First-principles data

Compound	Space group	System	Theory	Remark	E_a of the net-transport (non-tracer) diffusivity of Si along b at 300 °C [eV]	log₁₀ of the b-axis Si diffusivity for net mass transport (not the tracer diffusivity) in cm²/s at 100 °C	log₁₀ of the b-axis Si diffusivity for net mass transport (not the tracer diffusivity) in cm²/s at 300 °C	log₁₀ of the b-axis Si diffusivity for net mass transport (not the tracer diffusivity) in cm²/s at 400 °C	pre-exponential D_0 for net mass transport of Si along [010], non-tracer [cm²/s]	V_a of D_Si parallel to the b-axis (net-transport diffusivity, not tracer) [atomic volumes]
palladium monosilicide	Pnma, orthorhombic	stoichiometric composition	r²SCAN + transition-state theory with r²SCAN vibrations	this method missed its lab check on diffusion in compounds; a lower path may exist	1.74	-25.3	-17.1	-14.8	0.02	0.82